Relaxed structures from a DFT study of the aqueous cleavage of the Si-O bond of Si(CH3)(OH)2-OSiH3 (a cluster model of a low-k organosilicate) by water; 1 further explicit water

They can include metastable forms and fragments. Learned potentials proposed many of the starting structures.

The reactants' complex (1 C, 12 H, 5 O and 2 Si atoms, singlet), relaxed in B3LYP-D4 in a continuum of water:
20
pbc="F F F"
C 0.257 -1.105 -2.922
Si 0.272 -0.524 -1.177
O 0.503 -1.809 -0.175
O 1.464 0.599 -0.991
O -1.163 0.191 -0.795
Si -2.242 0.591 0.376
O 0.745 -0.941 2.396
O 1.372 1.647 1.571
H 0.058 -0.268 -3.609
H 1.227 -1.551 -3.194
H -0.526 -1.866 -3.069
H 0.581 -1.596 0.79
H 1.511 1.048 -0.116
H -1.722 1.722 1.185
H -2.492 -0.567 1.269
H -3.508 0.995 -0.278
H 0.948 0.008 2.23
H -0.099 -0.938 2.873
H 0.655 2.292 1.682
H 2.157 2.071 1.955

The products' complex (1 C, 12 H, 5 O and 2 Si atoms, singlet), relaxed in B3LYP-D4 in a continuum of water:
20
pbc="F F F"
C 0.128 3.166 -1.016
Si 0.26 1.428 -0.429
O -1.052 0.577 -0.91
O 1.672 0.813 -1.027
O -1.051 -1.995 0.003
Si 0.007 -3.102 -0.631
O 0.278 1.3 1.233
O -0.634 -1.017 2.427
H -0.801 3.63 -0.649
H 0.125 3.206 -2.117
H 0.98 3.763 -0.653
H -1.123 -0.371 -0.641
H 1.937 -0.088 -0.786
H 0.03 -4.341 0.186
H 1.382 -2.54 -0.692
H -0.469 -3.402 -2
H 1.041 1.662 1.71
H -0.329 -0.137 2.103
H -0.937 -1.716 0.96
H -1.444 -0.839 2.931

An intermediate (1 C, 12 H, 5 O and 2 Si atoms, singlet), relaxed in B3LYP-D4 in a continuum of water:
20
pbc="F F F"
C -1.623 -0.976 -1.482
Si -0.74 -0.713 0.153
O -0.791 0.993 0.827
O 0.119 -1.922 0.958
O 0.728 -0.159 -0.61
Si 2.324 -0.385 -0.398
O 0.898 2.914 0.554
O -2.121 -0.999 1.21
H -1.035 -1.664 -2.112
H -2.642 -1.379 -1.383
H -1.68 -0.021 -2.03
H -0.091 1.723 0.691
H -0.431 -2.423 1.577
H 3.053 0.567 -1.278
H 2.758 -1.76 -0.767
H 2.763 -0.13 1.002
H -1.442 1.223 1.51
H 1.699 2.796 1.09
H -2.966 -0.708 0.842
H 1.22 3.023 -0.356
